Simulation summary

| crystal | case | theory | remark | result |
|---|---|---|---|---|
| amorphous HfO$_2$ slab terminated by 6.7 F per nm² | tricarbonyl(trimethylenemethane)ruthenium adsorbed on a full inhibitor layer of butanethiol (bound by BuSH + F* → C4H9S* + HF; 4.2 per nm²), lateral cell area 1.19 nm², under 10 Pa of gas | transition-state theory on rev-vdW-DF2//r2SCAN+rVV10 | not checked against measurements; one patch of a glass that a learned potential made; the slab has a lower form; with estimated vibrations | log10 of the equilibrium fractional coverage by the intact molecule, ignoring reactions (250 °C) -8.7 |
| bare TiN(100) | reaction [C4H9S]* + TiI4 → I* + [C4H9S]TiI3* at a full inhibitor layer of butanethiol (bound by BuSH → C4H9S* + ½ H2; 5.6 per nm²), less one molecule per cell,, 1.78 nm² cell | optB88-vdW//r2SCAN+rVV10 | not checked against measurements; in the adsorbed product the ligand only bridges to the surface; other bonds change too; the reference layer relaxed to a lower form | reaction energy (from the separated reactants to the adsorbed products) 0.84 eV |
| methylated amorphous SiO$_2$ as a model for SiOCH, with 2.8 Si–CH$_3$ nm⁻² and 1.4 OH nm⁻² | bis(cyclopentadienyl)nickel adsorbed, 1.45 nm² supercell | transition-state theory on rev-vdW-DF2//r2SCAN+rVV10 | not checked against measurements; one patch of a glass that a learned potential made; the slab may have a lower form | Arrhenius activation energy of molecular desorption (250 °C) 0.43 eV; log10 of the rate constant of molecular desorption in s⁻¹ (150 °C) 11.3; log10 of the rate constant of molecular desorption in s⁻¹ (250 °C) 12.3; log10 of the rate constant of molecular desorption in s⁻¹ (350 °C) 12.9 |
| O-precovered Ru(0001) (θ = 0.25 ML, hcp hollows, 2×2 structure) | bis(ethylcyclopentadienyl)ruthenium adsorbed on a full inhibitor layer of aniline (bound by aniline → C6H6N* + ½ H2; 4.0 per nm²), 1.76 nm² supercell | optB88-vdW//r2SCAN+rVV10 | not checked against measurements | molecular adsorption energy (negative if bound) -0.85 eV |
| W (110), bare | reaction Ta(NMe2)5 → Ta(NMe2)4* + NMe2* (Ta(NMe2)5 = pentakis(dimethylamido)tantalum) at a full inhibitor layer of butanethiol (bound by BuSH → C4H9S* + ½ H2; 6.1 per nm²), lateral cell area 1.48 nm², under 10 Pa of gas | transition-state theory on r2SCAN+rVV10 | not checked against measurements; a surface atom is drawn up, over an unknown barrier; from a constrained structure, not a true saddle; its electronic state is in doubt; the final products' energy is unknown; with estimated vibrations | log10 of the net rate per site in s⁻¹, ignoring competing reactions (150 °C) -127.4; log10 of the net rate per site in s⁻¹, ignoring competing reactions (250 °C) -104.3; log10 of the net rate per site in s⁻¹, ignoring competing reactions (350 °C) -88.5 |
| Cu (111), bare | reaction SiH3(NSi2H6) → SiH2(NSi2H6)* + H* at a full inhibitor layer of aniline (bound by aniline → C6H6N* + ½ H2; 5.4 per nm²), less one molecule per cell,, 1.48 nm² supercell | r2SCAN+rVV10 | an unconfirmed saddle | reacting Si-H distance at the transition state 1.90 Å; reacting H-Cu distance at the transition state 1.57 Å |